Computed values

YZnSn2 [P4/nmm] was studied in r2SCAN, where its bulk modulus equals 67 GPa.
TiAl2 [Cmmm] was studied in r2SCAN+rVV10, where its bulk modulus equals 119 GPa.
Pd4AgAl [C2/m, No. 12] was studied in r2SCAN, where its bulk modulus equals 154 GPa.
Within PBEsol, NiPdSi2 [Pmc2_1, No. 26] is found to have a bulk modulus of 179 GPa.
SrHf4N6 [Cmcm, No. 63] was studied in r2SCAN, where its bulk modulus equals 196 GPa.
Within r2SCAN, Pd2GaSb [P2_1/c, No. 14] is found to have a bulk modulus of 116 GPa.
Within PBEsol, InZr4N3 [P6_3/mmc, No. 194] is found to have a bulk modulus of 187 GPa.
Gd3MgRu2 [P4/mmm] was studied in r2SCAN, where its bulk modulus equals 63 GPa.
Within r2SCAN+rVV10, Bi2Ge3Se6 [R3m] is found to have a bulk modulus of 32 GPa.
Within r2SCAN+rVV10, LaGeSbO6 [P312] is found to have a bulk modulus of 157 GPa.
TiNb2C2 [R-3m, No. 166] was studied in r2SCAN+rVV10, where its bulk modulus equals 241 GPa.
Within r2SCAN, Al2CO [R-3m, No. 166] is found to have a bulk modulus of 204 GPa.
Within r2SCAN, BaCa2Zn2 [Cmmm, No. 65] is found to have a bulk modulus of 22 GPa.
Within r2SCAN, GaZr3S3 [P21/m] is found to have a bulk modulus of 79 GPa.
KAuBr3 [Pm-3m, No. 221] was studied in r2SCAN, where its bulk modulus equals 37 GPa.
Na2CrO4 [Cmcm, No. 63] was studied in r2SCAN+U, where its bulk modulus equals 45 GPa.
Within r2SCAN+rVV10, MgHf3N4 [I4/mmm, No. 139] is found to have a bulk modulus of 260 GPa.
Er3InN [Pm-3m] was studied in r2SCAN, where its bulk modulus equals 100 GPa.
CaGdAlO4 [I4mm] was studied in r2SCAN, where its bulk modulus equals 179 GPa.
Within r2SCAN+U+rVV10, MnSn2O6 [Pbcn, No. 60] is found to have a bulk modulus of 213 GPa.
V2P3O10 [P2_1/m, No. 11] was studied in r2SCAN+rVV10, where its bulk modulus equals 127 GPa.
Within r2SCAN, La3MgAl2 [P-3m1, No. 164] is found to have a bulk modulus of 44 GPa.
Ba2AuBi [Fm-3m] was studied in r2SCAN, where its bulk modulus equals 33 GPa.
Nd2MnN3 [Immm, No. 71] was studied in r2SCAN, where its bulk modulus equals 161 GPa.
Within r2SCAN+rVV10, LiLa16Cu15Sb32 [I-42m] is found to have a bulk modulus of 72 GPa.
Within r2SCAN+rVV10, La2Ni2Cd [Cmmm, No. 65] is found to have a bulk modulus of 63 GPa.
Within PBEsol, ordered Hf0.25Ti0.75 [P6_3/mmc, No. 194] is found to have a bulk modulus of 116 GPa.
Within r2SCAN+rVV10, ScWOs [Imma, No. 74] is found to have a bulk modulus of 227 GPa.
Cu7Si [Fm-3m, No. 225] was studied in r2SCAN, where its bulk modulus equals 167 GPa.
Within r2SCAN+U, BaCd2V2O8 [I41/acd] is found to have a bulk modulus of 79 GPa.
Ni [Fm-3m] was studied in PBEsol, where its bulk modulus equals 231 GPa. In the lab, it shows a bulk modulus of 186 GPa (isothermal).
rock-salt LaTe was studied in LDA, where its bulk modulus equals 66 GPa. In experiments on it, the bulk modulus is 60.6 GPa.